{"formula": "otherwise H-covered Ge(110)", "case": "band of the bend of GeH bonded to three Ge (2 modes per cell) beside the reacting site before the step SiH3CH3(g) → SiH2CH3* + H* (at two bonded surface atoms (bare Ge and bare Ge)), 1.4 nm² cell", "xc": "rev-vdW-DF2", "harmonic vibrational frequency (intensity-weighted average) [1/cm]": 547}
{"formula": "hexagonal lanthanum oxide", "case": "defect pair of interstitial H and Hf incorporated on the La sublattice (H(i)–Hf(La)), charge 0, at a 4-fold site of O, Cs symmetry, local vibrational mode: the 3rd highest of 5", "xc": "r²SCAN", "harmonic frequency ω [1/cm]": 818, "ω_harm (70-site cell, 1 k-point) [1/cm]": 812, "harmonic frequency with the defect's H replaced by D [1/cm]": 620}
{"formula": "bare Si(100), with buckled dimers (p(2×2))", "case": "band of the rock of CH3 bonded to N (mixed with the antisymmetric N-C stretch of CH3 bonded to N; the 3rd highest in wavenumber of 3 such; 2 modes per cell) at the reacting site after the step HfCp(NMe2)3 → Hf(C5H5)(NMe2)2* + NMe2*, 1.2 nm² cell", "xc": "r2SCAN+rVV10", "remark": "the product may have lower forms", "harmonic vibrational frequency (intensity-weighted average) [1/cm]": 1065, "vibrational wavenumber in the harmonic approximation with hydrogen exchanged for deuterium [1/cm]": 824}
{"formula": "α-cristobalite SiO2(101) with 4.9 single silanols per nm²", "case": "band of the Hf-O stretch of OH bonded to Hf and Zn (one mode per cell) at the reacting site after the step Hf-O-H* + ZnEt2 → Hf-O-ZnEt* + C2H6 (earlier: HfCl4 binds at O-H and loses Cl as HCl, then H2O replaces the grafted group's Cl with OH, releasing HCl (three times)), 1.6 nm² cell", "xc": "GGA-PBEsol", "remark": "such values missed their lab check in r2SCAN+rVV10; another conformer than in r2SCAN+rVV10; the product may have lower forms", "harmonic frequency ω [1/cm]": 579}
{"formula": "amorphous InGaZnO4 surface model (OH coverage = 6.9 nm⁻²)", "case": "band of the bend of OH bonded to Ga (mixed with the bend of OH bonded to two Zn; one mode per cell) at the reacting site before the step O-H* + O-SiH2(NEt2)* → (O)2SiH2* + HNEt2 (earlier: SiH2(NEt2)2 binds at O-H and loses NEt2 as HNEt2), cell covering 1.2 square nanometres", "xc": "rev-vdW-DF2", "remark": "such values missed their lab check in r2SCAN+rVV10; one small patch, and a learned potential made the glass", "harmonic frequency ω [1/cm]": 829}
{"formula": "3C-silicon carbide", "sg": "F-43m", "case": "defect pair of interstitial H and a vacant C site (H(i)–Va(C)), 3C polytype, charge 0, C2v symmetry, local vibrational mode: the highest of 2, an asymmetric Si-H-Si stretch", "xc": "r²SCAN", "remark": "rough, as the stretch pulls hard on its neighbours", "harmonic frequency ω [1/cm]": 1311}
{"formula": "AlN(10-10) passivated with one OH group on every outermost Al and one H atom on every outermost N", "case": "band of the Si-O stretch of O bonded to Al and Si (mixed with the Al-O stretch of O bonded to Al and Si; one mode per cell) at the reacting site after the step O-H* + SiMe3(NMe2) → O-SiMe3* + HNMe2, cell covering 0.9 square nanometres", "xc": "r2SCAN+rVV10", "remark": "the product may have lower forms", "harmonic frequency ω [1/cm]": 1042, "vibrational wavenumber in the harmonic approximation with hydrogen exchanged for deuterium [1/cm]": 1045}
{"formula": "Mo(110) with a (2×1) half-layer of O in threefold hollows", "case": "band of the symmetric Mo-N stretch of N bonded to two C and two Mo (mixed with the torsion of CH3 bonded to N; motion of the slab's own bonds; one mode per cell) at the reacting site after the step SiMe3(NMe2) → SiMe3* + NMe2*, cell covering 1.1 square nanometres", "xc": "GGA-PBEsol", "remark": "such values missed their lab check in r2SCAN+rVV10; the product may have lower forms; less sure, as it couples to atoms that were held", "harmonic frequency ω [1/cm]": 354}
{"formula": "amorphous HfO2 surface model (OH coverage = 6.7 nm⁻²)", "case": "gain peak (mostly the O-H stretch of weakly hydrogen-bonded OH bonded to two Hf; the higher in wavenumber of 2 such) in the infrared difference spectrum (after less before, reacting groups only, field normal to the surface, 20 cm-1 line width) of the step O-H* + HfCl4 → O-HfCl3* + HCl, cell covering 1.2 square nanometres", "xc": "r2SCAN+rVV10", "remark": "such values missed their lab check in r2SCAN+rVV10; one small patch, and a learned potential made the glass; the product may have lower forms", "harmonic frequency ω [1/cm]": 3747}
{"formula": "hydroxylated α-Al2O3(0001), with 15.3 bridging OH per nm²", "case": "band of the Mo-F stretch of F bonded to Mo (the lower in wavenumber of 2 such; one mode per cell) at the reacting site after the step O-H* + MoF6 → O-MoF5* + HF, 1.4 nm² cell", "xc": "r2SCAN+rVV10", "remark": "such values missed their lab check in r2SCAN+rVV10; the product may have lower forms; less sure, as it couples to atoms that were held", "harmonic frequency ω [1/cm]": 575}
{"formula": "bare monoclinic ZrO2(-111)", "case": "band of the antisymmetric Si-C stretch of CH3 bonded to Si (mixed with the rock of CH3 bonded to Si; 2 modes per cell) at the reacting site after the step SiMe3(NMe2) → SiMe3* + NMe2*, 1.3 nm² cell", "xc": "GGA-PBEsol", "remark": "such values missed their lab check in r2SCAN+rVV10; the product may have lower forms", "harmonic vibrational frequency (intensity-weighted average) [1/cm]": 658}
{"formula": "molybdenite (molybdenum disulfide)", "sg": "P63/mmc", "case": "defect pair of N incorporated on the S sublattice and N incorporated on the S sublattice (NS–NS), 2H polytype, at the measured lattice, charge 0, D3h symmetry, local vibrational mode: the 3rd highest of 4, 2-fold degenerate", "xc": "HSE", "remark": "the structure may be metastable in r2SCAN", "harmonic frequency ω [1/cm]": 678}
{"formula": "wurtzite GaN", "sg": "P63mc", "case": "Ca on Ga's site next to interstitial F, charge -2, Cs symmetry, local vibrational mode: the 3rd highest of 8 found about its light atoms, mostly of atoms other than the defect's F", "xc": "PBEsol at r2SCAN's lattice", "remark": "further local modes may be missing", "harmonic frequency ω [1/cm]": 762}
{"formula": "(0001) face of beta-Si3N4 carrying 6.0 OH sites and 6.0 NH sites per nm²", "case": "band of the Si-O stretch of OH bonded to Si (3 modes per cell) at the reacting site after the step O-H* + Hf(NMe2)4 → O-Hf(NMe2)3* + HNMe2, cell covering 1.5 square nanometres", "xc": "rev-vdW-DF2", "remark": "such values missed their lab check in r2SCAN+rVV10; the product may have lower forms", "harmonic vibrational frequency (intensity-weighted average) [1/cm]": 883}
{"formula": "GaAs (gallium arsenide)", "case": "defect pair of a vacant As site and B incorporated on the Ga sublattice (VAs–BGa), charge +1, Cs symmetry, local vibrational mode: the highest of 3", "xc": "PBEsol at r2SCAN's lattice", "ω_harm (64-site cell, 1 k-point) [1/cm]": 628}
{"formula": "pristine Ir(111) slab", "case": "band of the symmetric C-H stretch of CH3 bonded to N (5 modes per cell) at the reacting site after the step Ti(NMe2)4 → Ti(NMe2)3* + NMe2*, cell covering 1.0 square nanometres", "xc": "r2SCAN+rVV10", "remark": "such values missed their lab check in r2SCAN+rVV10; the product may have lower forms", "harmonic vibrational frequency (intensity-weighted average) [1/cm]": 2924, "anharmonic frequency (Morse estimate) [1/cm]": 2790, "vibrational wavenumber in the harmonic approximation with hydrogen exchanged for deuterium [1/cm]": 2099}
{"formula": "bare MgO(100)", "case": "band of the rock of CH3 bonded to N (the 3rd highest in wavenumber of 3 such; 2 modes per cell) at the reacting site after the step SiMe3(NMe2) → SiMe3* + NMe2*, 1.4 nm² cell", "xc": "HSE06-D3(BJ)", "remark": "such values missed their lab check in r2SCAN+rVV10; the product may have lower forms", "harmonic vibrational frequency (intensity-weighted average) [1/cm]": 1091}
{"formula": "α-quartz germanium dioxide", "sg": "P3121", "case": "defect pair of Y incorporated on the Ge sublattice and Si incorporated on the Ge sublattice (YGe–SiGe), charge -1, C1 symmetry, local vibrational mode: the 3rd highest of 7, in a phonon gap", "xc": "RPBE at r2SCAN's lattice", "remark": "its lab check passed, but had no case like this; the structure may be metastable in r2SCAN", "harmonic frequency ω [1/cm]": 640}
{"formula": "bare Rh(111)", "case": "band of the rock of CH3 bonded to In (the 2nd highest in wavenumber of 3 such; one mode per cell) at the reacting site after the step InMe3 → InMe2* + Me*, 1.0 nm² cell", "xc": "rev-vdW-DF2", "remark": "such values missed their lab check in r2SCAN+rVV10; the product may have lower forms", "harmonic frequency ω [1/cm]": 658}
{"formula": "cubic yttrium oxide", "sg": "Ia-3", "case": "defect pair of Si incorporated on the Y sublattice and N incorporated on the O sublattice (SiY–NO), charge -2, C1 symmetry, local vibrational mode: the 3rd highest of 3, mainly a stretch of O-Si", "xc": "r²SCAN", "remark": "its lab check passed, but had no case like this", "harmonic frequency ω [1/cm]": 664, "harmonic frequency ω with nitrogen-15 substituted for the defect's nitrogen-14 atom [1/cm]": 664, "ω_harm (defect ²⁸Si → ³⁰Si) [1/cm]": 660, "harmonic frequency ω with an O atom 1.75 Å away from the defect's Si labeled as ¹⁸O instead of ¹⁶O [1/cm]": 651}
{"formula": "monoclinic gallium oxide", "case": "defect pair of Zn incorporated on the Ga sublattice and Si incorporated on the Ga sublattice (ZnGa–SiGa), charge 0, at a 4-fold site of Ga, C1 symmetry, local vibrational mode: the 2nd highest of 4, mainly a stretch of O-Si", "xc": "PBEsol at r2SCAN's lattice", "remark": "its lab check passed, but had no case like this", "harmonic frequency ω [1/cm]": 852}
{"formula": "2H-WSe2", "sg": "P63/mmc", "case": "N on Se's site, 2H polytype, at the measured lattice, charge -1, C3v symmetry, local vibrational mode: the 3rd highest of 3, mostly of atoms other than the defect's N, in a phonon gap", "xc": "GGA-PBEsol", "remark": "its lab check passed, but had no case like this", "harmonic frequency ω [1/cm]": 165}